{"compound": "Ca10Ge6F", "space_group": "I-42m", "method": "r2SCAN meta-GGA", "average Bader volume of Ca [Å3]": 15.8, "average Bader volume of Ge [Å3]": 43.4, "average Bader volume of F [Å3]": 15.0}
{"compound": "Zr3Ir2Sn3", "space_group": "P-62m", "method": "r2SCAN meta-GGA", "average Bader volume of Zr [Å3]": 14.0, "average Bader volume of Ir [Å3]": 23.6, "average Bader volume of Sn [Å3]": 24.2}
{"compound": "CoTiP2O8", "space_group": "P-1, #2", "method": "r2SCAN+U", "average Bader volume of Co [Å3]": 9.7, "average Bader volume of Ti [Å3]": 7.1, "average Bader volume of P [Å3]": 2.8, "average Bader volume of O [Å3]": 14.7}
{"compound": "Ga2Mg9Ba", "space_group": "I41/amd, #141", "method": "r2SCAN meta-GGA", "average Bader volume of Ba [Å3]": 31.7, "average Bader volume of Mg [Å3]": 15.4, "average Bader volume of Ga [Å3]": 56.0}
{"compound": "SnZnGe2O6", "space_group": "C2/c, #15", "method": "r2SCAN meta-GGA", "average Bader volume of Zn [Å3]": 11.1, "average Bader volume of Sn [Å3]": 23.1, "average Bader volume of Ge [Å3]": 8.0, "average Bader volume of O [Å3]": 16.0}
{"compound": "Mg2TiRh5B2", "space_group": "P4/mbm", "method": "r2SCAN meta-GGA", "average Bader volume of Mg [Å3]": 5.3, "average Bader volume of Ti [Å3]": 9.1, "average Bader volume of Rh [Å3]": 18.9, "average Bader volume of B [Å3]": 7.5}
{"compound": "PtPd2Co", "space_group": "P4/mmm, #123", "method": "r2SCAN meta-GGA", "average Bader volume of Co [Å3]": 10.7, "average Bader volume of Pd [Å3]": 14.7, "average Bader volume of Pt [Å3]": 16.4}
{"compound": "AuAgZr2", "space_group": "P4mm, #99", "method": "r2SCAN meta-GGA", "average Bader volume of Zr [Å3]": 17.4, "average Bader volume of Ag [Å3]": 20.3, "average Bader volume of Au [Å3]": 23.5}